## Sc6InSn [P4/mmm]
r2SCAN meta-GGA results
C$_{11}$: 103 GPa
C$_{12}$: 50.6 GPa
C$_{13}$: 48.5 GPa
C$_{33}$: 106 GPa
C$_{44}$: 55.0 GPa
C$_{66}$: 54.6 GPa

## MgTiPdPt [F$\bar{4}$3m]
r2SCAN meta-GGA results
C$_{11}$: 176 GPa
C$_{12}$: 147 GPa
C$_{44}$: 73.3 GPa

## RbK5Br6 (rubidium potassium bromide) [C2/m]
r2SCAN+rVV10 results
C$_{46}$: 7.1 GPa

## TiSiSe [P4/nmm]
r2SCAN meta-GGA results
C$_{11}$: 246 GPa
C$_{12}$: 63.5 GPa
C$_{13}$: 29.9 GPa
C$_{33}$: 21.2 GPa
C$_{44}$: 37.5 GPa
C$_{66}$: 107 GPa